Calculated properties

LDA on r2SCAN+rVV10 geometries predicts that an unsupported 8-cation-layer (011) slab cleaved from ferroelectric o-HfO2 (Pca21) (polar axis: c, adsorbed H2O: 1 per face, cell area: 37 Å²) (remark: not checked against measurements) has a bulk energy of the parent phase with respect to monoclinic P21/c bulk of 48.6 meV per cation. r2SCAN on r2SCAN+rVV10 geometries gives a free-standing (011) film of 8 cation layers cut from non-polar orthorhombic (Pbcn) ZrO2 (indexed on a 5.0 × 5.6 × 5.2 Å cell, with 3 H2O taken up on each face per 38 Å² cell) (remark: not checked against measurements) a bulk energy of the parent phase with respect to monoclinic P21/c bulk of 125.9 meV per cation. r2SCAN+rVV10 gives a free-standing (101) slab of nonpolar orthorhombic (Pbcn) Hf0.5Zr0.5O2 with 3 cation layers (clean slab, Hf and Zr on alternating planes, indexed to a 4.9 × 5.7 × 5.2 Å bulk cell) (remark: not checked against measurements) a bulk energy of the parent phase with respect to monoclinic P21/c bulk of 131.9 meV per cation.